Computed values

1. VAu₃ (space group I4/mmm): HSE06 hybrid DFT (remark: not the ground state; without LO-TO splitting) highest optical phonon frequency at Γ 183 1/cm
2. dimolybdenum carbide (space group P-31m): PET-OMAD-S (machine-learned potential) (remark: without LO-TO splitting) highest optical phonon frequency at Γ 683 1/cm
3. Rb₂ZnGeS₄ (space group I-42m), lattice parameters set to Rb₂ZnGeSe₄ values: r2SCAN meta-GGA (remark: without LO-TO splitting) highest optical phonon frequency at Γ 374 1/cm
4. HgZn3S2Se2 (space group Pm), +2% uniaxial strain along [100]: r2SCAN meta-GGA (remark: without LO-TO splitting) highest optical phonon frequency at Γ 314 1/cm